compound & functional & remark & thermochemical threshold at 0 K [eV] \\
\hline
the gas-phase dissociative ionization e⁻ + MoOCl(OiPr) → MoO(OiPr) + Cl⁺ + 2 e⁻ & r²SCAN-D4//ωB97X-D3(BJ) & not checked against measurements & 17.42 \\
gas-phase dissociative electron attachment e⁻ + BEt2Cl → BEt2⁻ + Cl & CCSD(T)//ωB97X-D3(BJ) & not checked against measurements & 4.98 \\
gas-phase dissociative ionization e⁻ + GaPhCl2 → GaPhCl⁺ + Cl + 2 e⁻ & ωB97M-V//ωB97X-D3(BJ) & not checked against measurements & 11.20 \\
gas-phase ion-pair formation e⁻ + MoCp2(NH2) → MoCp2⁺ + NH2⁻ + e⁻ & r²SCAN-D4//ωB97X-D3(BJ) & not checked against measurements & 7.60 \\